PBEsol predicts that monoclinic Ag1 Au1 Sn3 (space group C2) has a shortest Ag–neighbor distance in the first coordination shell of 2.785 Å and a maximum first-shell bond length around silver of 3.145 Å.
PBEsol gives Ag3Cu5O4 (space group Cm) a shortest Ag–neighbor distance in the first coordination shell of 2.075 Å and a maximum first-shell bond length around silver of 2.122 Å.
r2SCAN gives Ag3AsS3 (space group C2/c) a shortest Ag–neighbor distance in the first coordination shell of 2.466 Å and a maximum first-shell bond length around silver of 2.599 Å.
r2SCAN gives monoclinic silver plumbite (space group C2/c) a shortest Ag–neighbor distance in the first coordination shell of 2.094 Å and a maximum first-shell bond length around silver of 2.095 Å.